C8H24O4P2S in P42/nmc by r²SCAN+rVV10 => effective mass of conduction electrons within the a–b plane 1.8 m0, electron effective mass me* along the c direction 20 m0
Cr(SO4)F in P-1, triclinic by r²SCAN+U => electron effective mass in a direction tilted 9 degrees from the perpendicular to the ab plane 2.3 m0, electron effective mass along an axis tilted 9 degrees from [1−10] 2.4 m0, electron effective mass along an axis tilted 3 degrees from [110] 21 m0